Calculated properties

formula	space group	case	theory	κ_L along c at 300 K (r2SCAN-BTE) [W/mK]
copper beryllium aluminum telluride CuBe₂AlTe₄	I-42m, no. 121	temperature: 300	r2SCAN+rVV10	17.80